First-principles data

hybrid DFT (HSE06) predicts that Mg9InSn2 intermetallic in P4/mmm, #123 (remark: doubtful: it includes the strain energy of another functional's geometry) has a formation enthalpy of -0.13 eV atom⁻¹.
HSEsol predicts that Mo6IrPt intermetallic in Pm-3, #200 has a density of electronic states g(E) within roughly 0.4 eV on either side of the Fermi level of 0.809 states/eV per atom.
rev-vdW-DF2 predicts that Ba3SeTe2 in Immm, #71 has a polycrystalline transverse sound velocity of 2.032 km s⁻¹ and a Debye temperature from elastic constants of 194.2 K.
PET-OMat-S (machine-learned potential) gives MgCdGe2As4 in I-4 a cell volume per atom of 25.9 Å³/atom.